Calculated properties

Task: estimate the rev-vdW-DF2 result for an ordered monolayer of the thiol C6HF5S (R-SH → RS* + ½ H2, R = pentafluorophenyl) on clean Au(111) (coverage 3.92 molecules nm⁻², 2 per surface cell) (remark: this kind of calculation missed its lab check; without the metal adatoms that real thiolates bind; such changes were mostly too negative; without the herringbone reconstruction).
Answer: Φ_coated − Φ_uncoated 0.32 eV